{"compound": "chalcopyrite silver aluminum diselenide", "method": "DFT (r2SCAN)", "static dielectric constant κ": 8.5}